First-principles data

At the DFT-LDA level, NiK2Cs2O4 in Cm, monoclinic (remark: doubtful: it includes the strain energy of another functional's geometry) shows an energy of mixing from Cs4NiO4 and K4NiO4 in the C2/m structure of 27.02 meV/atom.